Computed values

Calculations on Zr2BN(100) surface in Cmcm, #63 (8.3 Å film) with DFT-HSE06 (remark: doubtful: it includes the strain energy of another functional's geometry) yield a surface formation energy of 2.8 J m⁻². With DFT-r2SCAN, we obtain for the (110) surface of FeIr4Zn in P4/mmm (7.6 Å film) (remark: not the ground state; doubtful) a surface formation energy of 2.7 J m⁻². Calculations on ScAuIn(11-20) surface in P-6m2, #187 (4.7 Å film) with DFT-r2SCAN yield a surface formation energy of 1.1 J m⁻². With DFT-PBEsol, we obtain for the (110) surface of Au3Ag2In2 in C2/m (7.6 Å film) a surface formation energy of 1.0 J m⁻². With WC, we obtain for Ag3Cu4(11-20) surface in R-3m, #166 (5.5 Å film) (remark: doubtful: it includes the strain energy of another functional's geometry) a surface formation energy of 1.6 J m⁻². Calculations on TiPd2In(10-10) surface in P63/mmc, #194 (3.8 Å film) with DFT-r2SCAN yield a surface formation energy of 1.8 J m⁻². With MACE-MPA-0 (machine-learned potential), we obtain for silver indium telluride(11-20) surface in P3m1, #156 (9.1 Å film) a surface formation energy of 0.1 J m⁻². Calculations on Zr3Co2Cu(110) surface in P4/mmm, #123 (4.5 Å film) with DFT-r2SCAN yield a surface formation energy of 1.5 J m⁻². Calculations on the (10-10) surface of Al2GaB3N6 in P31m (8.6 Å film) with MACE-MPA-0 (machine-learned potential) yield a surface formation energy of 0.7 J m⁻². With DFT-HSE06, we obtain for V7Mo2(100) surface in C2/m, #12 (13.5 Å film) (remark: doubtful: it includes the strain energy of another functional's geometry) a surface formation energy of 3.0 J m⁻². Calculations on CuZrP2(100) surface in P4/nmm, #129 (7.1 Å film) with BLYP (remark: doubtful: it includes the strain energy of another functional's geometry) yield a surface formation energy of 1.0 J m⁻². With r2SCAN+SOC, we obtain for CaAu4Cd2(100) surface in I4/mmm, #139 (7.1 Å film) (remark: doubtful: it includes the strain energy of another functional's geometry) a surface formation energy of 1.0 J m⁻². With DFT-HSE06, we obtain for In3Al2AsSb4(100) surface in C2, #5 (9.9 Å film) a surface formation energy of 0.7 J m⁻². Calculations on Na2ThF6(10-10) surface in P321, #150 (20.7 Å film) with DFT-r2SCAN yield a surface formation energy of 0.3 J m⁻². With DFT-HSE06, we obtain for KPbP(11-20) surface in P63mc, #186 (4.1 Å film) a surface formation energy of 0.3 J m⁻². Calculations on Zr2TaFe(110) surface in P4mm, #99 (6.6 Å film) with DFT (LDA) (remark: doubtful: it includes the strain energy of another functional's geometry) yield a surface formation energy of 2.3 J m⁻².